Computed values

compound  symmetry  case  theory  result
sodium trithiocarbonate  C2/c, no. 15  neutral interstitial Li (Li<sub>i</sub>), 36-atom cell, μ<sub>i</sub> = μ<sub>i</sub>(pure element)  r2SCAN+D4  formation energy E<sub>f</sub> -0.66 eV
V2O5  P-1  Y substituting for V (5-fold site), 1 in 8  r2SCAN+rVV10  total magnetization of the cell 0.000 μB; maximum local spin moment 0.304 μB